{"compound": "InGaZnO4", "space_group": "P2/m", "system": "vacancy of Zn, Ga and Zn ordered in rows, charge -1, spin 1/2, about Cs symmetry, nucleus: Zn with 4 O at 1.96 to 2.02 Å, 4.39 Å from the atom with the most spin", "method": "PBEsol on HSE06 geometries", "remark": "this charge is never the stable one", "zinc-67 nuclear quadrupole coupling constant (NQCC) [MHz]": 5.96, "net unpaired spin inside the atomic Voronoi polyhedron [electrons]": 0.007}
{"compound": "zinc oxide (ZnO)", "system": "V_Zn center, charge -1, spin 1/2, about Cs symmetry, nucleus: Zn with 4 O at 1.96 to 1.99 Å, 3.55 Å from the atom with the most spin, mean of 2 alike", "method": "DD-PBE0 on HSE06 geometries", "zinc-67 nuclear quadrupole coupling constant (NQCC) [MHz]": 3.64, "net unpaired spin inside the atomic Voronoi polyhedron [electrons]": -0.001}